| crystal | space group | theory | result |
|---|---|---|---|
| Mg2CdP2 | P3m1 | TASK | CBM effective mass 0.30 m_e |
| AgRbSeTe2 | No. 15 | MACE-MPA-0 (machine-learned potential) | V/N 34.2 A^3/atom |
| AuLaSrSTe2 | No. 63 | PBEsol | formation energy from the elements -1.38 eV atom⁻¹ |
| GaInMg4P2N8 | No. 6 | r2SCAN | V/N 11.5 A^3/atom |